DFT results

formula & space group & system & theory & remark & result & experimental value \\
\hline
InAlSeTe & P3m1 & - & rev-vdW-DF2 & - & mean atomic volume 30.5 A^3/atom & - \\
ZrNbCN & P4mm & - & r2SCAN & - & density of states N(E) averaged over approximately EF ± 0.4 eV 0.367 states/eV per atom & - \\
SrHgPBr & Pmm2 & - & PET-OMAD-S+D3(BJ) (machine-learned potential) & - & lowest ω_opt(Γ) (< 0 if imaginary) 58.57 1/cm & - \\
Sc2InHf2N5 & R-3m & at 3 GPa & PBE & - & mean atomic volume 12.9 A^3/atom & - \\
germanium(II) selenide (GeSe) & - & 2D form, +1.6% in-plane uniaxial strain perpendicular to the shortest lattice vector & LAK & - & E_strained − E_unstrained 1.602 meV/atom; in-plane uniaxial stress (+ tensile, − compressive) 0.544 N/m & - \\
AgH4GaO4 & P2/m & - & PBE & - & hole effective mass mh* harmonically averaged over directions 2.583 m₀ & - \\
indium monobromide (InBr) & Cmcm & uniaxially strained by +2% along [100], zero transverse strain & rev-vdW-DF2 & - & ⟨dNN⟩ 3.028 Å; minimum distance from In to its nearest neighbors 3.028 Å; longest In bond length in the first coordination shell 3.893 Å & - \\
ordered Cd0.5Zn0.5Te & R3m & (0001) biaxial strain, ε = -1.5% & HSE06@PBE & - & theoretical smallest valence-to-conduction band gap at the same k-point 1.582 eV & - \\
ordered CdTe0.75Se0.25 & P-43m & at the lattice parameters of Hg4Te3Se & PBEsol & - & me* 0.05 m₀ & - \\
ErHgSn & F-43m & - & SevenNet-0 (machine-learned potential) & - & incompressibility 62 GPa & - \\
Y2ScInN4 & Pmmm & shear strain of +2.25% between the [100] and [010] directions & r2SCANh & - & theoretical smallest valence-to-conduction band gap at the same k-point 1.661 eV & - \\
Cd3PSb & Pmm2 & - & PET-OMAD-S (machine-learned potential) & - & mean atomic volume 26.2 A^3/atom & - \\
rock-salt caesium bromide & Fm-3m & - & r2SCAN & - & polycrystalline transverse sound velocity 1.217 km s⁻¹; Debye temperature ΘD from the average sound velocity 110.7 K & CsBr (CsCl structure, Pm-3m): transverse speed of sound 1.393 km/s (polycrystal, derived from elastic constants and density, VRH average), Debye temperature 149 K (298 K, from elastic constants, from room-temperature elastic constants) \\
TaSbF & P3m1 & - & PBE+D3(BJ) & - & volumetric mass density 9.777 g/cm^3; ⟨dNN⟩ 2.493 Å; length of lattice vector a 3.036 Å; Sb-site bond length averaged over the 3 nearest neighbours 2.932 Å & - \\
InAlSb2 & P-4m2 & +4.5% shear strain between [001] and [110] & PET-MAD-S 1.6 (machine-learned potential) & without LO-TO splitting & top zone-centre optical mode 309 1/cm & - \\
ordered Si0.125Ge0.875 & P3m1 & - & GFN1-xTB (tight binding) & - & mean atomic volume 24.0 A^3/atom & - \\
NaTiNBr & R3m & (0001) biaxial strain, ε∥ = +3%, ε⊥ = 0 & PBEsol & - & ⟨dNN⟩ 2.404 Å; minimum distance from N to its nearest neighbors 2.066 Å; longest N bond length in the first coordination shell 2.066 Å & - \\
1T-SnSe2 & P-3m1 & +1.8% shear strain between [1-100] and [0001] & rev-vdW-DF2 & doubtful: the gap is so narrow that the bands may be inverted & me* 0.26 m₀ & unstrained SnSe2 (trigonal, P-3m1): electron mass 0.4 m_e \\
indium monophosphide (InP) & - & - & GW (G0W0 from PBE) & - & theoretical smallest valence-to-conduction band gap at the same k-point 1.280 eV & band gap 1.35 eV (sphalerite, at Γ) \\
ZnAl2GeO6 & P-6m2 & at 4.5 GPa & LDA & - & density of states N(E) averaged over approximately EF ± 0.2 eV 0.080 states/eV per atom & - \\
antifluorite disodium telluride & - & uniaxially strained by +2.4% along [111], zero transverse strain & PBE+D3(BJ) & doubtful: the cell isn't fully relaxed & E_strained − E_unstrained 2.414 meV/atom; uniaxial tensile stress (negative in compression) 0.972 GPa & - \\
ZrV & Cmmm & - & r2SCAN & doubtful & net magnetization 0.96 Bohr magnetons per atom & - \\
boron antimonide (BSb) & P-6m2 & - & rev-vdW-DF2 & doubtful: the gap is so narrow that the bands may be crossed or inverted & theoretical Eg 0.08 eV & - \\
Ca6Y2Co4O15 & C2 & - & PBE+U & - & largest local magnetic moment (spin contribution) 3.000 Bohr magnetons & - \\
ScTiN2 & Pmmn & - & r2SCAN & doubtful: it includes the strain energy of another functional's geometry & formation enthalpy -2.09 eV/atom & - \\
ordered Ta0.8Nb0.2C & I4/mmm & shear strain of +2.4% between the [001] and [110] directions & PBE & - & ⟨dNN⟩ 2.233 Å; minimum distance from Nb to its nearest neighbors 2.240 Å; longest Nb bond length in the first coordination shell 2.248 Å & - \\
ordered PdGe0.5Si0.5 & P21 & - & PBE & - & d_avg (Pd site to first-shell neighbours) 2.817 Å & - \\
Ga4AlPAs4 & Cm & - & PBE & - & hole effective mass mh* harmonically averaged over directions 0.153 m₀ & - \\
dicalcium nitride hydride (Ca2NH) & P-6m2 & at p = 6 GPa & r2SCAN & - & length of lattice vector a 4.017 Å; cell length c 4.705 Å; volumetric mass density 2.404 g/cm^3; ⟨dNN⟩ 2.319 Å; N-site bond length averaged over the 5 nearest neighbours 2.333 Å & - \\
RuCoAl2 & P21 & (100) biaxial strain, ε = +3% & LDA & - & mean atomic volume 12.9 A^3/atom & - \\
Li3Mg3Ag2 & Amm2 & (001) biaxial strain, ε = -1% & PBEsol & - & density of states N(E) averaged over approximately EF ± 0.2 eV 0.341 states/eV per atom; E_strained − E_unstrained 1.029 meV/atom; average in-plane stress (tensile positive) -0.752 GPa & - \\
NaLi3Ta2Nb2O12 & Cm & (001) biaxial strain, ε∥ = +3%, ε⊥ = 0 & CHGNet 0.3.0+D3(BJ) (machine-learned potential) & - & E_strained − E_unstrained 11.43 meV/atom; average in-plane stress (tensile positive) 3.731 GPa & - \\